Calculated properties

an added carbon atom in amorphous Mo2C (in one cell, at the most stable site, with nearby atoms Mo 2.12, Mo 2.13, Mo 2.17, Mo 2.19, Mo 2.26, Mo 2.34 Å away, without zero-point energy) was studied in DFT-r2SCAN (remark: not checked against measurements; a most stable site has a host atom moved to another place, and a lower one may have been missed; a learned potential made the glass), where its solution energy at the most stable site (per atom, from diamond) equals -0.31 eV. An O atom (bonded to 3 In; 2.71 Å from the defect) at an O vacancy with one H 2.1 Å away (charge -1; as H on metal; the missing O was bonded to 3 In; the metals nearest to the vacant site are In at 1.7 Å, In at 1.8 Å, In at 2.2 Å, In at 3.6 Å and In at 3.9 Å) in amorphous In-Zn oxide (In:Zn = 5:1) was studied in DFT-r2SCAN (remark: such values missed their lab check; a learned potential made the glass; the structure isn't a minimum in HSE06; metals trap two of the electrons, and in HSE06 such forms are almost never as stable as charge +1), where its quadrupole coupling C_Q of ¹⁷O equals -3.94 MHz and its field-gradient asymmetry η equals 0.31.